{"compound": "Y₃InN", "space_group": "Pm3̄m", "system": "(110) slab", "method": "r2SCAN", "γ_surf [J/m²]": 1.46}